B3LYP-D4/C-PCM with 12 explicit outer waters run on aqueous [AsO2(C2H3O2)(OH)]⁻, tetrahedral, singlet, ligand bound by 1 carboxyl O; ligand, in any protonation state: acetate (remark: a species may have a lower form) finished: average As–O(carboxyl) bond length = 1.842 Å, mean As–oxo bond distance = 1.661 Å, mean As–OH bond distance = 1.737 Å, count of donated hydrogen bonds to outer-sphere water = 1, n_HB accepted from outer-shell waters = 7